Calculated properties

Formula, Symmetry, Functional, Result
Co6NiPd, C2/m, r²SCAN, absolute value of the nuclear quadrupole coupling constant of palladium 9.12 MHz; position of the highest-frequency peak in the palladium NQR spectrum 2.72 MHz
Rb2CrSe3, Cmcm, r2SCAN+rVV10, absolute value of the nuclear quadrupole coupling constant of chromium 19.4 MHz; position of the highest-frequency peak in the chromium NQR spectrum 9.71 MHz
K3VO3S, P21/m, r²SCAN, absolute value of the nuclear quadrupole coupling constant of sulfur 6.82 MHz; position of the highest-frequency peak in the sulfur NQR spectrum 3.43 MHz
CsKCu2I4, I222, r2SCAN+rVV10, absolute value of the nuclear quadrupole coupling constant of potassium 1.68 MHz; position of the highest-frequency peak in the potassium NQR spectrum 0.870 MHz; zz component of the Cu electric-field-gradient tensor in its principal axis system -6.60 ×10²¹ V/m²; asymmetry parameter η of the Cu EFG tensor 0.05; absolute value of the nuclear quadrupole coupling constant of copper 35.1 MHz; position of the highest-frequency peak in the copper NQR spectrum 17.6 MHz